- one Re atom on free-standing graphene with a Stone-Wales defect: RPBE on r²SCAN+rVV10 geometries (remark: the same calculation in r2SCAN+rVV10 missed its lab check) energy at the most stable site relative to an adatom on the pristine sheet -2.67 eV, transition-state energy for passing through the sheet, relative to an adatom on the pristine sheet 0.54 eV